r²SCAN+rVV10 predicts that amorphous Si65Y27Al8 oxynitride with 20% N (remark: a learned potential made the glass) has a minimum thermal conductivity κ_min at 300 K from the Cahill model of 1.1 W/m·K, a Cahill-Pohl lower limit to the thermal conductivity at high T of 1.4 W/m·K, a longitudinal acoustic (LA) sound velocity vLA of 6.46 km/s and a transverse sound velocity of 3.48 km/s.